{"compound": "Ga1 Y2", "space_group": "I4/mmm, #139", "method": "DFT-LDA", "density of states within about 0.2 eV of the Fermi energy [states/eV per atom]": 0.867, "⟨vF⟩ [10⁵ m/s]": 2.680}
{"compound": "Cu1 Ni1 Rh1 Ti1", "space_group": "Pmmm, #47", "method": "WC", "density of states within about 0.2 eV of the Fermi energy [states/eV per atom]": 0.274, "⟨vF⟩ [10⁵ m/s]": 2.997}
{"compound": "Cd1 Hf5", "space_group": "P4/mmm, #123", "system": "+2% uniaxial strain along [100]", "method": "TM", "density of states within about 0.2 eV of the Fermi energy [states/eV per atom]": 1.164, "strain energy per atom [meV per atom]": 3.092, "uniaxial normal stress (compression negative) [GPa]": 2.230}
{"compound": "Mn1 Sn1", "space_group": "P213, #198", "method": "MS1", "density of states within about 0.2 eV of the Fermi energy [states/eV per atom]": 0.777, "spin polarisation near the Fermi level [%]": -43.25, "maximum site-projected spin moment [μ_B]": 3.729}
{"compound": "C1 N1 V1 Zr1", "space_group": "R-3m, #166", "system": "on the lattice of VTiCN", "method": "r²SCAN", "density of states within about 0.2 eV of the Fermi energy [states/eV per atom]": 0.380}
{"compound": "NbMoSiGe", "space_group": "Pmm2", "method": "GGA-PBEsol", "density of states within about 0.2 eV of the Fermi energy [states/eV per atom]": 0.529}
{"compound": "Pd7Ir", "space_group": "Fm-3m", "method": "TM", "density of states within about 0.2 eV of the Fermi energy [states/eV per atom]": 1.706}
{"compound": "Pt7Ni", "space_group": "Fm-3m", "system": "-1% biaxial strain in the (001) plane", "method": "GGA-PBEsol", "density of states within about 0.2 eV of the Fermi energy [states/eV per atom]": 1.654, "spin polarisation near the Fermi level [%]": -25.44, "maximum site-projected spin moment [μ_B]": 0.894, "strain energy per atom [meV per atom]": 2.851, "average of the two in-plane principal stresses (tension taken as positive) [GPa]": -3.277}
{"compound": "Ge2 Nb1 Si2 Ti1", "space_group": "F222, #22", "method": "AM05", "density of states within about 0.2 eV of the Fermi energy [states/eV per atom]": 0.276}
{"compound": "Au1 Zr2", "space_group": "I4/mcm, #140", "method": "mTASK", "density of states within about 0.2 eV of the Fermi energy [states/eV per atom]": 1.066}
{"compound": "Mg1 Zr3", "space_group": "I4/mmm, #139", "system": "+1.5% biaxial strain in the (001) plane, other dimensions held", "method": "GGA-PBEsol", "remark": "doubtful: the average over energy may be far from the value at the Fermi level itself, and can even change the other way", "density of states within about 0.2 eV of the Fermi energy [states/eV per atom]": 0.816}
{"compound": "Nb1 Sc1 Si4 Zr4", "space_group": "P4/m, #83", "method": "HISS+SOC", "density of states within about 0.2 eV of the Fermi energy [states/eV per atom]": 0.507}